Calculated properties

HSE06 on r²SCAN+rVV10 geometries run on Na-In codoped zincblende ZnO with 16.7% and 16.7% of the cations replaced, respectively, fully relaxed, single Zn32Na8In8O48 SQS (remark: this method missed its lab check) finished: computed Eg (counting any defect levels) = 1.81 eV
optB86b-vdW run on a bilayer of HfSSe (S-Hf-Se from the bottom) on HfSSe (Se-Hf-S from the bottom) in AcB CaB stacking, sites lettered from the bottom, anions in capitals (remark: not checked against measurements) finished: computed Eg = 0.65 eV
HSE06 on r²SCAN+rVV10 geometries run on wurtzite-type GaN with indium substituted on 8.33% of the cation sites, film orientation (0001), biaxial strain +2%, one Ga44In4N48 SQS, switching path: uniform, via layered hexagonal finished: computed Eg (at the transition state) = 2.73 eV
HSE06 on r²SCAN+rVV10 geometries run on polar orthorhombic HfO2 (space group 29) with cation-site Ba at 6.25% and compensating O vacancies on 3.12% of the O sublattice, (111) film, in-plane biaxial strain -2%, a single quasi-random Hf30Ba2O62 configuration (remark: not checked against measurements) finished: computed Eg (counting any defect levels) = 5.46 eV
hybrid DFT (HSE06) run on Mg-Sn co-doped wurtzite GaN with 16.7% Mg and 16.7% Sn on the cation sites, fully relaxed, single Ga32Mg8Sn8N48 SQS (remark: this method missed its lab check) finished: computed Eg (counting any defect levels) = 1.98 eV
HSE06 on r²SCAN+rVV10 geometries run on Na-Al co-doped wurtzite ZnO with 4.17% Na and 4.17% Al on the cation sites, zero pressure, single Zn44Na2Al2O48 SQS realization, uniform (no nucleation or domain walls) switching through the layered hexagonal structure finished: computed Eg (at the transition state) = 2.67 eV
HSE06 on r²SCAN+rVV10 geometries run on Mg-Sn co-doped wurtzite GaN with 8.33% Mg and 8.33% Sn on the cation sites, unstressed, one Ga40Mg4Sn4N48 SQS, +P to −P along the lowest unconstrained path located, 48 f.u. switched finished: computed Eg (at the transition state) = 2.48 eV
HSE06 on r²SCAN+rVV10 geometries run on wurtzite GaN with Sr on 4.17% of the cation sites and Hf on 4.17% of the cation sites, stress-free, one quasi-random Ga44Sr2Hf2N48 cell, lowest unconstrained path found for polarization reversal in 48 formula units finished: computed Eg (at the transition state) = 2.58 eV
HSE06 on r²SCAN+rVV10 geometries run on wurtzite-type ZnO with calcium substituted on 25% of the cation sites, film orientation (0001), biaxial strain -2%, one Zn36Ca12O48 SQS, switching path: uniform, via layered hexagonal finished: computed Eg (at the transition state) = 3.10 eV
HSE06 on r²SCAN+rVV10 geometries run on non-polar Pbcn phase of HfO2 with 6.25% of the cations replaced by Gd and 1.56% of the O sites vacant for charge compensation, polar-phase (111) in-plane lattice, ε∥ = +3%, this phase in its lowest-energy epitaxial orientation, single quasirandom Hf30Gd2O63 supercell (remark: not checked against measurements; 4f levels left out) finished: computed Eg (counting any defect levels) = 5.08 eV
r²SCAN+rVV10 run on (110) superlattice composed of the perovskites BaTiO3 and BaSnO3, alternating 1 and 1 cation layers, stress-free, space group P4mm (remark: not checked against measurements) finished: computed Eg = 3.13 eV
HSE06 on r²SCAN+rVV10 geometries run on a (101) superlattice of rutile TiO2 and HfO2, 3 and 1 cation planes in turn, stress-free, space group P21/c (remark: not checked against measurements; the rutile cell can't hold a distortion that may lower it) finished: computed Eg = 3.58 eV
HSE06 on r²SCAN+rVV10 geometries run on polar orthorhombic (Pca21) Hf0.5Zr0.5O2 with Ba on 3.12% of the cation sites and compensating vacancies on 1.56% of the O sites, (001) film at 0% biaxial strain, one quasi-random Zr16Hf15BaO63 cell, uniform polarization reversal through the tetragonal structure (remark: the tetragonal structure is no minimum here, so the path may pass by others) finished: computed Eg (at the transition state) = 5.41 eV
DFT-PBEsol run on layered hexagonal (held flat) Zn0.67Mg0.33O with uncompensated vacancies on 4.17% of the O sites, stress-free, one quasi-random Zn32Mg16O46 cell (remark: the same calculation in HSE06 missed its lab check) finished: computed Eg (counting any defect levels) = 1.23 eV
rev-vdW-DF2 with spin-orbit coupling run on a bilayer of MoSSe (S-Mo-Se from the bottom) on MoSSe (Se-Mo-S from the bottom) in AbA BcB stacking, under a vertical pressure of 1 GPa, sites lettered from the bottom, anions in capitals (remark: not checked against measurements) finished: computed Eg = 0.80 eV
HSE06 on r²SCAN+rVV10 geometries run on non-polar orthorhombic (Pbcn) ZrO2 with Y on 6.25% of the cation sites and Cl on 3.12% of the anion sites, stress-free, one quasi-random Zr30Y2O62Cl2 cell (remark: not checked against measurements) finished: computed Eg (counting any defect levels) = 5.78 eV